Relaxed structures from a DFT study of Zn on Al's site at the P core of the 30° Shockley partial in AlP (F-43m)

They can include metastable forms and reference structures, such as a clean host or a free molecule. Learned potentials proposed many of the starting structures, and made any amorphous part.

The defect in the dipole's cell (Al287P288Zn, charge -1), relaxed in r2SCAN:
576
Lattice="20.7067 -18.9869 0.9243 19.6401 18.9869 -0.847 0 0 15.4947" pbc="T T T"
P 12.071 9.085 -0.365
Al 27.749 9.891 -0.305
P 16.592 5.913 -0.199
P 23.326 5.917 -0.172
Al 18.833 6.698 -0.168
Al 25.555 6.706 -0.226
P 18.816 9.072 -0.182
P 25.527 9.078 -0.229
Al 14.316 9.865 -0.248
Al 21.054 9.862 -0.177
P 14.345 12.242 -0.224
Al 23.302 13.03 -0.173
Al 16.642 3.54 -0.13
Al 23.394 3.547 -0.117
P 21.067 12.236 -0.143
Al 16.592 13.026 -0.15
P 16.653 15.398 -0.063
P 23.358 15.406 -0.1
Al 21.299 0.388 0.025
Al 18.899 16.202 -0.041
Al 14.528 0.4 0.058
Al 25.947 -2.761 0.215
P 12.275 -0.405 0.173
Al 12.491 -2.762 0.278
P 28.296 -6.7 0.368
P 30.564 -3.47 0.358
Al 10.307 -5.912 0.458
Al 30.543 -5.867 0.455
P 10.258 -3.508 0.469
P 8.095 -6.733 0.572
Al 5.96 -2.787 0.68
Al 32.834 -2.721 0.791
P 6.222 -0.417 0.771
Al 3.962 0.399 0.897
P 39.769 -0.411 1.031
Al 37.565 0.398 1.091
P 33.011 -0.365 1.179
P 4.114 2.766 1.153
Al 6.395 3.526 1.172
P 6.435 5.911 1.308
Al 33.316 3.614 1.421
P 33.353 5.978 1.465
Al 8.7 6.685 1.464
Al 10.94 9.898 1.545
P 10.997 2.67 1.638
P 31.088 2.92 1.572
P 13.198 5.893 1.644
Al 28.884 6.759 1.596
P 28.869 9.118 1.611
Al 13.221 3.505 1.74
P 26.673 5.925 1.705
Al 15.442 6.689 1.723
P 15.445 9.068 1.699
Al 24.402 9.852 1.716
P 29.006 -0.419 1.847
P 17.8 2.76 1.82
P 24.511 2.756 1.826
Al 20.033 3.544 1.832
Al 26.733 3.551 1.759
P 19.967 5.914 1.774
Al 22.2 6.699 1.764
P 22.171 9.068 1.755
Al 17.688 9.858 1.752
P 17.71 12.233 1.786
P 24.394 12.219 1.752
Al 19.95 13.027 1.801
Al 24.646 0.387 1.938
P 20.006 15.401 1.88
Al 22.244 16.211 1.851
P 15.734 -0.405 1.966
P 22.422 -0.407 1.974
Al 17.948 0.394 1.951
P 18.085 -16.215 2.129
Al 20.319 -15.415 2.091
P 20.328 -3.561 2.109
Al 15.849 -2.77 2.116
Al 22.563 -2.775 2.108
P 20.39 -13.042 2.166
Al 22.633 -12.252 2.172
Al 15.94 -12.238 2.228
P 22.656 -9.878 2.2
Al 18.176 -9.086 2.207
Al 24.905 -9.097 2.243
P 18.152 -6.715 2.195
P 24.894 -6.722 2.215
Al 20.388 -5.931 2.174
P 13.634 -3.58 2.189
P 27.096 -3.557 2.189
Al 29.337 -2.733 2.225
Al 11.255 0.402 2.205
Al 31.066 0.643 2.169
P 15.943 -9.869 2.257
Al 11.469 -9.114 2.344
P 11.457 -6.754 2.34
Al 13.679 -5.947 2.252
Al 27.14 -5.928 2.282
P 29.407 -9.903 2.38
P 31.669 -6.694 2.423
Al 6.98 -5.987 2.533
Al 9.2 -2.885 2.535
Al 33.928 -5.937 2.627
P 6.98 -3.63 2.611
P 33.983 -3.563 2.713
Al 36.252 -2.783 2.808
P 2.768 -0.398 2.802
Al 7.128 0.424 2.837
Al 0.55 0.403 2.886
P 36.464 -0.416 3.013
Al 34.244 0.361 3.109
P 9.216 -0.581 3.213
P 7.51 2.757 3.156
P 34.392 2.752 3.321
Al 32.234 6.768 3.413
Al 9.826 3.466 3.475
Al 30.034 3.683 3.542
P 9.81 5.865 3.456
P 29.993 6.035 3.53
P 12.065 9.079 3.506
Al 12.057 6.686 3.553
Al 25.551 6.703 3.646
P 25.52 9.071 3.644
Al 14.314 9.866 3.624
Al 27.746 9.864 3.567
P 14.44 2.757 3.698
P 27.857 2.76 3.686
Al 16.669 3.553 3.744
P 16.6 5.921 3.672
P 23.322 5.913 3.701
Al 18.839 6.701 3.705
P 18.817 9.072 3.691
Al 21.053 9.858 3.696
P 14.341 12.246 3.65
P 21.057 12.229 3.73
Al 16.591 13.029 3.725
Al 23.289 13.017 3.701
Al 27.967 0.372 3.818
P 21.158 2.753 3.781
Al 23.385 3.542 3.755
P 16.653 15.404 3.818
P 23.313 15.388 3.774
Al 18.905 16.207 3.834
P 19.054 -0.401 3.915
P 25.745 -0.406 3.901
Al 14.694 0.404 3.918
Al 21.282 0.384 3.894
P 21.435 -16.212 4.014
Al 23.687 -15.418 4.013
Al 19.191 -2.768 4.032
P 12.537 -0.452 4.013
Al 16.973 -15.427 4.081
P 17.042 -13.049 4.148
P 23.756 -13.044 4.104
Al 19.275 -12.255 4.111
P 19.293 -9.881 4.139
Al 21.532 -9.094 4.135
P 21.516 -6.721 4.116
Al 17.024 -5.926 4.129
Al 23.758 -5.936 4.138
P 16.962 -3.556 4.067
P 23.703 -3.566 4.064
Al 25.942 -2.767 4.096
Al 26.016 -12.273 4.16
P 26.038 -9.888 4.189
Al 14.819 -9.082 4.199
P 14.793 -6.713 4.193
P 28.297 -6.699 4.243
P 30.572 -3.462 4.228
Al 12.559 -2.82 4.152
P 12.585 -9.853 4.286
Al 28.289 -9.09 4.291
Al 10.362 -6.079 4.324
Al 30.545 -5.864 4.327
P 10.398 -3.756 4.33
P 8.103 -6.767 4.445
Al 5.887 -2.79 4.556
Al 32.864 -2.752 4.654
P 5.939 -0.41 4.687
Al 3.783 0.43 4.793
Al 31.123 0.644 4.763
P 39.787 -0.403 4.905
Al 37.558 0.392 4.976
P 4.091 2.784 5.031
P 33.187 -0.429 5.075
Al 6.373 3.548 5.085
P 6.422 5.922 5.194
Al 33.335 3.62 5.278
P 33.36 5.982 5.324
Al 8.688 6.678 5.363
Al 10.941 9.894 5.421
P 9.256 -0.593 5.488
P 11.031 2.714 5.49
P 31.127 2.901 5.455
P 13.213 5.915 5.519
Al 28.881 6.767 5.484
P 28.869 9.124 5.496
Al 13.269 3.541 5.596
Al 26.725 3.555 5.61
P 19.967 5.914 5.649
P 26.671 5.928 5.576
Al 15.46 6.701 5.596
Al 22.202 6.699 5.639
P 15.448 9.075 5.571
P 22.172 9.07 5.63
Al 17.692 9.86 5.625
Al 24.405 9.855 5.592
P 24.399 12.224 5.622
P 17.803 2.759 5.702
P 24.506 2.757 5.694
Al 20.036 3.544 5.711
P 17.711 12.233 5.659
Al 19.951 13.026 5.676
Al 22.243 16.206 5.737
P 22.405 -0.411 5.843
P 29.181 -0.356 5.753
Al 24.62 0.387 5.815
P 20.006 15.399 5.758
P 15.727 -0.4 5.907
Al 11.362 0.388 5.862
Al 17.948 0.394 5.857
P 18.082 -16.218 6.002
Al 20.319 -15.419 5.963
P 20.391 -13.045 6.04
Al 22.636 -12.256 6.045
Al 20.386 -5.931 6.044
P 20.325 -3.562 5.977
Al 15.853 -2.768 6.009
Al 22.559 -2.776 5.98
Al 15.945 -12.235 6.096
P 15.945 -9.868 6.123
P 22.659 -9.88 6.074
Al 18.176 -9.085 6.078
Al 24.907 -9.095 6.115
P 18.152 -6.716 6.062
P 24.901 -6.717 6.088
Al 13.678 -5.944 6.146
P 13.637 -3.575 6.11
P 27.119 -3.537 6.062
Al 29.366 -2.698 6.099
Al 27.148 -5.914 6.156
Al 9.228 -2.895 6.18
P 29.409 -9.914 6.252
Al 11.47 -9.108 6.255
P 11.456 -6.747 6.286
P 31.666 -6.699 6.296
Al 6.984 -5.978 6.392
P 7 -3.614 6.444
Al 33.925 -5.939 6.508
Al 7.245 0.399 6.499
P 33.972 -3.564 6.607
Al 36.239 -2.776 6.687
P 2.754 -0.406 6.738
Al 0.544 0.403 6.791
P 36.428 -0.404 6.907
Al 34.208 0.416 7.034
P 7.543 2.72 7.016
P 34.393 2.79 7.203
P 9.817 5.855 7.337
Al 32.239 6.733 7.284
Al 9.831 3.458 7.36
Al 30.008 3.63 7.393
P 29.999 5.991 7.395
Al 12.062 6.686 7.436
P 12.065 9.077 7.383
Al 27.75 9.89 7.442
P 16.594 5.913 7.549
Al 25.556 6.706 7.521
P 25.527 9.078 7.518
Al 14.316 9.86 7.5
P 14.342 12.237 7.523
Al 27.983 0.413 7.637
P 14.408 2.753 7.574
P 27.823 2.778 7.551
Al 16.655 3.541 7.619
Al 23.396 3.547 7.631
P 23.327 5.917 7.575
Al 18.836 6.699 7.58
P 18.817 9.073 7.565
Al 21.055 9.862 7.57
P 21.067 12.237 7.604
Al 16.591 13.024 7.597
Al 23.302 13.031 7.574
P 23.359 15.408 7.647
P 25.762 -0.398 7.749
P 21.171 2.756 7.656
P 16.651 15.396 7.684
Al 18.897 16.2 7.706
P 19.087 -0.406 7.79
Al 14.538 0.393 7.809
Al 21.302 0.387 7.773
P 21.433 -16.21 7.891
Al 23.684 -15.415 7.899
P 16.981 -3.567 7.941
P 23.705 -3.561 7.934
Al 19.204 -2.773 7.908
P 12.279 -0.408 7.93
Al 16.98 -15.417 7.957
P 17.042 -13.04 8.022
P 23.753 -13.042 7.985
Al 19.276 -12.25 7.984
Al 26.007 -12.262 8.047
P 19.292 -9.876 8.012
Al 21.532 -9.09 8.007
P 21.515 -6.717 7.988
Al 17.033 -5.935 8.002
Al 23.758 -5.933 8.01
Al 12.493 -2.771 8.029
Al 25.946 -2.76 7.962
P 26.035 -9.882 8.064
Al 14.827 -9.098 8.073
P 14.808 -6.732 8.065
P 28.296 -6.704 8.115
P 30.563 -3.472 8.105
P 12.601 -9.895 8.158
Al 28.288 -9.094 8.166
Al 10.308 -5.915 8.206
Al 30.543 -5.869 8.203
P 10.259 -3.51 8.219
P 8.095 -6.733 8.32
Al 5.961 -2.787 8.427
Al 32.834 -2.723 8.538
P 6.226 -0.413 8.518
Al 3.96 0.396 8.643
P 39.768 -0.412 8.777
Al 37.564 0.398 8.838
P 33.01 -0.366 8.926
P 4.118 2.766 8.897
Al 6.389 3.538 8.96
P 6.429 5.917 9.059
Al 33.315 3.614 9.168
P 33.353 5.977 9.212
Al 8.69 6.68 9.247
P 31.088 2.919 9.319
Al 28.884 6.759 9.343
Al 10.942 9.896 9.299
P 10.982 2.687 9.383
P 13.201 5.897 9.4
P 15.444 9.069 9.448
P 28.869 9.118 9.359
Al 13.243 3.517 9.484
Al 26.733 3.551 9.507
P 19.968 5.914 9.522
P 26.674 5.925 9.452
Al 15.451 6.692 9.474
Al 22.201 6.699 9.511
P 22.171 9.069 9.502
Al 17.689 9.858 9.5
Al 24.403 9.852 9.464
P 17.709 12.233 9.533
P 24.394 12.22 9.5
Al 19.95 13.027 9.548
P 29.006 -0.419 9.594
P 17.806 2.759 9.568
P 24.512 2.757 9.574
Al 20.037 3.545 9.579
P 20.005 15.401 9.627
Al 22.243 16.211 9.599
P 15.738 -0.408 9.716
P 22.423 -0.407 9.722
Al 17.951 0.393 9.699
Al 24.646 0.387 9.686
Al 20.317 -15.415 9.836
P 18.084 -16.215 9.875
P 20.389 -13.042 9.913
Al 22.631 -12.249 9.921
P 22.655 -9.877 9.947
P 18.153 -6.716 9.943
Al 20.388 -5.931 9.922
P 13.637 -3.585 9.937
P 20.329 -3.561 9.858
P 27.095 -3.557 9.935
Al 15.851 -2.774 9.864
Al 22.564 -2.775 9.856
Al 31.066 0.643 9.917
Al 15.94 -12.238 9.975
P 15.943 -9.87 10.004
Al 18.176 -9.086 9.955
Al 24.903 -9.096 9.992
P 24.893 -6.722 9.962
Al 13.681 -5.951 10
Al 27.139 -5.928 10.028
Al 29.337 -2.734 9.972
Al 11.239 0.382 9.954
P 29.41 -9.912 10.124
Al 11.469 -9.114 10.092
P 11.458 -6.754 10.089
P 31.668 -6.697 10.17
Al 6.979 -5.987 10.281
Al 9.199 -2.886 10.284
Al 33.928 -5.939 10.375
P 6.978 -3.629 10.358
P 33.982 -3.565 10.46
P 2.767 -0.399 10.548
Al 36.252 -2.784 10.555
Al 0.548 0.403 10.631
Al 7.121 0.426 10.592
P 36.464 -0.416 10.76
Al 34.244 0.361 10.856
P 7.507 2.757 10.917
P 9.207 -0.581 10.964
P 34.392 2.752 11.068
P 9.808 5.866 11.218
Al 32.234 6.768 11.161
Al 9.822 3.468 11.272
Al 30.034 3.683 11.29
P 29.993 6.035 11.277
Al 12.055 6.688 11.317
P 12.065 9.08 11.257
Al 27.745 9.865 11.314
P 14.438 2.758 11.441
P 27.857 2.76 11.434
P 16.6 5.92 11.423
P 23.322 5.913 11.448
Al 25.551 6.703 11.394
P 18.817 9.072 11.438
P 25.52 9.071 11.392
Al 14.315 9.866 11.375
Al 21.053 9.857 11.444
P 14.341 12.246 11.398
Al 23.288 13.017 11.448
P 21.159 2.753 11.529
Al 23.385 3.542 11.503
Al 16.668 3.552 11.487
Al 18.839 6.701 11.453
P 21.057 12.228 11.478
Al 16.591 13.029 11.474
P 23.311 15.386 11.522
P 25.745 -0.406 11.648
Al 21.282 0.384 11.642
Al 27.967 0.372 11.566
P 16.653 15.404 11.565
Al 18.905 16.208 11.582
P 19.055 -0.401 11.664
Al 14.688 0.404 11.662
P 21.432 -16.211 11.757
Al 16.973 -15.427 11.828
Al 23.682 -15.415 11.761
P 23.756 -13.042 11.85
P 16.963 -3.557 11.816
P 23.703 -3.565 11.811
Al 19.191 -2.768 11.78
Al 25.942 -2.767 11.843
P 12.532 -0.453 11.756
P 17.042 -13.049 11.896
Al 19.275 -12.255 11.859
Al 26.015 -12.27 11.923
P 19.293 -9.881 11.887
P 26.037 -9.886 11.936
Al 14.82 -9.082 11.948
Al 21.532 -9.093 11.884
P 14.793 -6.714 11.942
P 21.516 -6.721 11.864
Al 17.024 -5.926 11.877
Al 23.758 -5.936 11.886
Al 12.558 -2.819 11.895
P 12.585 -9.853 12.034
Al 28.289 -9.09 12.04
P 28.298 -6.699 11.987
P 30.572 -3.461 11.975
Al 10.361 -6.077 12.072
Al 30.545 -5.863 12.075
P 10.397 -3.754 12.078
P 8.103 -6.766 12.192
Al 5.884 -2.79 12.305
Al 32.864 -2.752 12.401
P 5.932 -0.414 12.435
Al 3.78 0.432 12.54
Al 31.123 0.644 12.51
P 39.788 -0.403 12.652
Al 37.559 0.392 12.723
P 33.187 -0.429 12.822
P 4.078 2.786 12.771
Al 6.365 3.54 12.864
P 6.427 5.922 12.942
Al 33.336 3.62 13.025
P 33.36 5.982 13.072
Al 8.698 6.684 13.144
P 9.249 -0.584 13.241
P 11.028 2.716 13.227
P 31.128 2.901 13.203
Al 28.881 6.767 13.231
P 28.868 9.124 13.244
Al 10.94 9.897 13.174
Al 13.239 3.535 13.335
P 13.211 5.915 13.272
P 26.671 5.928 13.323
Al 15.452 6.699 13.345
P 15.449 9.076 13.32
Al 24.404 9.855 13.339
P 17.798 2.76 13.448
P 24.505 2.757 13.443
Al 26.725 3.554 13.358
P 19.967 5.914 13.397
Al 22.201 6.699 13.386
P 22.172 9.07 13.377
Al 17.691 9.86 13.373
P 17.712 12.233 13.406
P 24.399 12.224 13.37
Al 19.951 13.026 13.424
P 29.181 -0.356 13.501
Al 20.032 3.544 13.458
P 20.006 15.399 13.506
Al 22.243 16.206 13.485
P 22.405 -0.411 13.591
Al 11.352 0.417 13.599
Al 17.943 0.395 13.603
Al 24.62 0.387 13.563
P 18.082 -16.218 13.749
Al 20.32 -15.42 13.71
P 20.325 -3.562 13.725
Al 22.559 -2.776 13.728
P 15.723 -0.398 13.652
P 20.391 -13.045 13.787
Al 22.637 -12.258 13.795
Al 15.945 -12.235 13.845
P 22.66 -9.881 13.822
Al 18.177 -9.085 13.826
P 18.152 -6.716 13.81
P 24.902 -6.716 13.835
Al 20.387 -5.931 13.792
P 27.12 -3.537 13.808
Al 15.85 -2.765 13.755
Al 29.366 -2.698 13.846
P 15.945 -9.868 13.871
Al 24.908 -9.094 13.864
Al 13.677 -5.942 13.893
Al 27.149 -5.915 13.902
P 13.635 -3.574 13.855
Al 9.225 -2.884 13.926
P 29.407 -9.905 13.995
Al 11.469 -9.107 14.002
P 11.456 -6.747 14.033
P 31.667 -6.695 14.043
Al 6.984 -5.977 14.139
P 7 -3.614 14.192
Al 7.227 0.427 14.247
Al 33.925 -5.937 14.256
P 33.973 -3.562 14.354
Al 36.24 -2.775 14.434
P 2.753 -0.406 14.487
Al 0.545 0.404 14.539
P 36.429 -0.404 14.654
P 7.533 2.716 14.747
Al 34.209 0.417 14.781
P 34.394 2.79 14.951
Al 32.239 6.734 15.032
Zn 9.825 3.466 15.104
Al 30.008 3.63 15.141
P 9.818 5.863 15.08
P 29.999 5.991 15.142
Al 12.031 6.689 15.18
P 14.398 2.757 15.318
P 27.823 2.778 15.299
Al 27.983 0.413 15.385
P 21.168 2.756 15.403
P 19.084 -0.405 15.536
P 25.762 -0.399 15.497
P 21.43 -16.21 15.639
Al 23.682 -15.418 15.647
Al 16.982 -15.417 15.704
P 23.755 -13.044 15.732
Al 19.277 -12.251 15.732
P 21.516 -6.718 15.736
Al 17.032 -5.933 15.749
P 16.978 -3.565 15.688
P 23.705 -3.561 15.682
Al 19.202 -2.772 15.655
P 17.043 -13.04 15.77
Al 26.013 -12.265 15.794
P 19.293 -9.877 15.76
P 26.037 -9.882 15.812
Al 14.826 -9.096 15.82
Al 21.533 -9.091 15.755
P 14.806 -6.73 15.812
Al 23.759 -5.933 15.758
P 12.601 -9.894 15.905
Al 28.29 -9.091 15.912
